At the TPSSh level, Au2CdSiTe4 [#82] shows a volume of 31.0 Å^3/atom.

According to HSE06, PdZnZr4 [#123] has a volume of 20.2 Å^3/atom.